First-principles data

At the PBEsol level, cubic MgTiNiCu (F-43m) shows a near-Fermi-level density of states (DOS, window half-width ≈ 0.2 eV) of 0.858 states/eV per atom, an average Fermi velocity of 3.173 10⁵ m/s, a polycrystalline shear modulus in the Voigt-Reuss-Hill approximation of 52.95 GPa, a Young's modulus (Voigt–Reuss–Hill average) of 139.4 GPa, an elastic stiffness constant C11 of 172.3 GPa and an elastic stiffness constant C12 of 103.9 GPa.

According to r2SCAN+D4, orthorhombic Sr₂Zn₃ (Immm) has a near-Fermi-level density of states (DOS, window half-width ≈ 0.2 eV) of 0.533 states/eV per atom.

According to PBEsol, Al4Se3Po2 (C2/m) has a near-Fermi-level density of states (DOS, window half-width ≈ 0.2 eV) of 0.283 states/eV per atom.

According to HSE06, SrIrZn2 (R3m) has a near-Fermi-level density of states (DOS, window half-width ≈ 0.2 eV) of 0.346 states/eV per atom, an average Fermi velocity of 5.383 10⁵ m/s, a polycrystalline shear modulus in the Voigt-Reuss-Hill approximation of 23.13 GPa, a Young's modulus (Voigt–Reuss–Hill average) of 61.87 GPa, an elastic stiffness constant C11 of 134.9 GPa and an elastic stiffness constant C12 of 79.13 GPa.

According to LDA, hexagonal Zr₄SnC₂Sb (P-6m2) has a near-Fermi-level density of states (DOS, window half-width ≈ 0.2 eV) of 0.492 states/eV per atom.

At the r²SCAN level, cubic NbCd₃ (Pm-3m) (at the lattice parameters of NbIr₃) shows a near-Fermi-level density of states (DOS, window half-width ≈ 0.2 eV) of 0.292 states/eV per atom, an average Fermi velocity of 6.202 10⁵ m/s, an orientationally averaged unscreened plasma frequency of 4.721 eV and a directionally averaged resistivity–mean free path product of 15.48 10⁻¹⁶ Ω m².

At the PBEsol level, tetragonal CoCu₈ (I4/mmm) shows a near-Fermi-level density of states (DOS, window half-width ≈ 0.2 eV) of 0.712 states/eV per atom, a degree of spin polarisation around EF of -55.00 %, a polycrystalline shear modulus in the Voigt-Reuss-Hill approximation of 61.33 GPa, a Young's modulus (Voigt–Reuss–Hill average) of 164.5 GPa, an elastic stiffness constant C11 of 280.7 GPa and an elastic stiffness constant C12 of 84.65 GPa.

At the MS-PBEl level, half-Heusler MgPtSn shows a near-Fermi-level density of states (DOS, window half-width ≈ 0.2 eV) of 0.423 states/eV per atom and an average Fermi velocity of 9.739 10⁵ m/s.

According to r2SCAN-L, monoclinic Ti₄GaSn (C2/m) has a near-Fermi-level density of states (DOS, window half-width ≈ 0.2 eV) of 0.643 states/eV per atom.

At the r2SCAN+SOC level, hexagonal Ru₃Zn (P-6m2) (under biaxial strain of +2% in the (10-10) plane, other dimensions fixed) shows a near-Fermi-level density of states (DOS, window half-width ≈ 0.2 eV) of 0.578 states/eV per atom and an average Fermi velocity of 5.015 10⁵ m/s.

According to HSE06, cubic Hf₃Sn (Pm-3m) (remark: doubtful) has a near-Fermi-level density of states (DOS, window half-width ≈ 0.2 eV) of 0.526 states/eV per atom.

According to PBEsol, PdZn (C2/m) has a near-Fermi-level density of states (DOS, window half-width ≈ 0.2 eV) of 0.271 states/eV per atom and an average Fermi velocity of 8.899 10⁵ m/s.

According to TPSS, tetragonal Ti₃Mo₂Ni (P4/mmm) (at the lattice parameters of Ti₃Mo₂Al) has a near-Fermi-level density of states (DOS, window half-width ≈ 0.2 eV) of 1.124 states/eV per atom.

According to HSE12s, B20 PdAl has a near-Fermi-level density of states (DOS, window half-width ≈ 0.2 eV) of 0.212 states/eV per atom.

At the HSE06 level, tetragonal ZrGaGe₂ (I4/mmm) shows a near-Fermi-level density of states (DOS, window half-width ≈ 0.2 eV) of 0.483 states/eV per atom and an average Fermi velocity of 5.736 10⁵ m/s.

According to r²SCAN, hexagonal HfPt₂Ga (P6₃/mmc) ((11-20) biaxial strain, ε = -0.75%) has a near-Fermi-level density of states (DOS, window half-width ≈ 0.2 eV) of 0.387 states/eV per atom, a ΔE vs. the undeformed cell of 1.885 meV/atom and a mean biaxial stress (tension positive) of -2.411 GPa.